Computed values

We ran r2SCAN on HSE06 geometries on a $\mathrm{Zn_{Si}}$ center in diamond cubic elemental silicon (space group Fd-3m) (charge 0, spin 1, about C3v symmetry, nucleus: Si with 4 Si at 2.36 to 2.37 Å, 5.94 Å from the atom with the most spin, mean of 6 alike) (remark: the ground state is unsure; sensitive to the k-mesh; the isotropic part lacks core polarization) and found that its ²⁹Si a$_{iso}$ is -7.19 MHz and its b(²⁹Si) (A∥ = a + 2b) is -2.23 MHz.

When a $\mathrm{Ni_{Si}}$ center in 4H-carborundum (4H polytype, charge -1, spin 3/2, on the hexagonal site of Si, about C3v symmetry, nucleus: Si with 4 C at 1.85 to 1.90 Å, 3.08 Å from the atom with the most spin, mean of 3 alike) is calculated with r2SCAN on HSE06 geometries (remark: the isotropic part lacks core polarization), the ²⁹Si a$_{iso}$ is -0.81 MHz and the b(²⁹Si) (A∥ = a + 2b) is -0.56 MHz.

We ran HSE06 on a $\mathrm{Ti_{Si}}$ center in beta-trisilicon tetranitride (space group P6$_{3}$/m) (charge -2, spin 1, about Cs symmetry, nucleus: Si with 4 N at 1.67 to 1.76 Å, 3.32 Å from the atom with the most spin, mean of 2 alike) (remark: the isotropic part lacks core polarization) and found that its ²⁹Si a$_{iso}$ is -14.6 MHz and its b(²⁹Si) (A∥ = a + 2b) is -0.56 MHz.